First-principles data

Calculations on the neutral Ca self-interstitial (Ca$_\text{i}$) in CaCoGa$_4$ [P2$_1$/m] (24-atom supercell, referenced to the pure elements) with HSE06 (remark: doubtful: it includes the strain energy of another functional's geometry) yield a defect formation enthalpy ΔH$_f$ of 1.82 eV. With LDA, we obtain for a neutral O interstitial in Mg2Ru2P [C2/m] (30-atom cell, from the pure elements) (remark: doubtful: it includes the strain energy of another functional's geometry) a defect formation enthalpy ΔH$_f$ of -2.96 eV. With r²SCAN+rVV10, we obtain for the neutral Pt self-interstitial (Pt$_\text{i}$) in TiPt$_3$Si$_6$ [P3m1] (30-atom supercell, referenced to the pure elements) (remark: doubtful: it includes the strain energy of another functional's geometry) a defect formation enthalpy ΔH$_f$ of -0.48 eV. With PBEsol, we obtain for a neutral Zn vacancy (V$_\text{Zn}$) in SrMg$_8$Zn$_4$ [C2/m] (26-atom supercell, referenced to the pure elements) a defect formation enthalpy ΔH$_f$ of 1.04 eV. Calculations on a neutral Nb vacancy (site 2 of 2) in Ca2Nb3O8 [C2/m] (26-atom cell, from the pure elements) with MACE-MPA-0 (machine-learned potential) yield a defect formation enthalpy ΔH$_f$ of 0.15 eV. With HSE06, we obtain for a neutral Rh-on-W antisite (site 1 of 2) in WIrRh2 [Amm2] (32-atom cell, from the pure elements) (remark: doubtful: it includes the strain energy of another functional's geometry) a defect formation enthalpy ΔH$_f$ of 1.88 eV. Calculations on a neutral Sr vacancy (V$_\text{Sr}$) in Sr$_2$Ag$_4$ZnAl$_3$ [P-4m2] (40-atom supercell, referenced to the pure elements) with MACE-MPA-0 (machine-learned potential) yield a defect formation enthalpy ΔH$_f$ of 2.82 eV. With PET-MAD-S 1.6 (machine-learned potential), we obtain for a neutral Au antisite on the Ta site (Au$_\text{Ta}$) in Ta$_2$Pd$_9$Au [P4/mmm] (24-atom supercell, referenced to the pure elements) a defect formation enthalpy ΔH$_f$ of 1.12 eV. With PBEsol, we obtain for the neutral Cu self-interstitial (Cu$_\text{i}$) in K$_2$Y$_4$Cu$_4$Se$_9$ [C2/m] (38-atom supercell, referenced to the pure elements) (remark: doubtful: it relaxed to a cell whose proportions differ from the given one's by over 8%) a defect formation enthalpy ΔH$_f$ of 1.22 eV. Calculations on a neutral Pd vacancy (site 2 of 7) in PtPd14Bi [Amm2] (32-atom cell, from the pure elements) with r2SCAN yield a defect formation enthalpy ΔH$_f$ of 1.10 eV. Calculations on a neutral Cu interstitial (Cu$_\text{i}$) in InGaAsSb [P-4m2] (32-atom supercell, referenced to the pure elements) with PET-MAD-S 1.6 (machine-learned potential) yield a defect formation enthalpy ΔH$_f$ of 1.24 eV. With SevenNet-0 (machine-learned potential), we obtain for a neutral Ni antisite on the Co site (Ni$_\text{Co}$) (site 1 of 3) in Co$_5$Ni$_2$Ga [Amm2] (32-atom supercell, referenced to the pure elements) a defect formation enthalpy ΔH$_f$ of 0.10 eV. With LDA, we obtain for a neutral Al antisite on the Cu site (Al$_\text{Cu}$) (next to 8 Al, 3 Cu and 3 Ni) in CoNi$_2$Cu$_3$Al$_6$ [Cmmm] (24-atom supercell, referenced to the pure elements) (remark: doubtful: it includes the strain energy of another functional's geometry) a defect formation enthalpy ΔH$_f$ of 0.97 eV. With SevenNet-l3i5 (machine-learned potential), we obtain for a neutral O vacancy (V$_\text{O}$) (site 1 of 6) in ordered Mg$_{0.5}$Zn$_{0.5}$O [Cm] (36-atom supercell, referenced to the pure elements) a defect formation enthalpy ΔH$_f$ of 5.68 eV. Calculations on a neutral Y vacancy (next to 12 Ni and 4 Y) in Y3HfNi8 [R3m] (36-atom cell, from the pure elements) with PBEsol yield a defect formation enthalpy ΔH$_f$ of 0.19 eV. Calculations on a neutral Y vacancy (V$_\text{Y}$) in YRh$_4$Ga$_2$Al [R-3m] (32-atom supercell, referenced to the pure elements) with r2SCAN yield a defect formation enthalpy ΔH$_f$ of 3.05 eV.